Simulation summary

When BaNiO2 in P3121, No. 152 is calculated with TM, the magnetic moment per atom is 0.50 μB per atom.
When AlLa3MnS7 in P63, No. 173 (no spin) is calculated with PBEsol+SOC (remark: doubtful: it includes the strain energy of another functional's geometry), the total energy relative to the ferromagnetically initialized calculation is 413.1 meV per Mn atom.
When ordered ZrMo1.5W0.5O8 in P1, No. 1 (-1% biaxial strain in the (001) plane) is calculated with r²SCAN, the volume is 12.9 Å³ per atom.
When IrPt8 in I4/mmm, No. 139 is calculated with SevenNet-0 (machine-learned potential), the ΔHf is 0.03 eV per atom.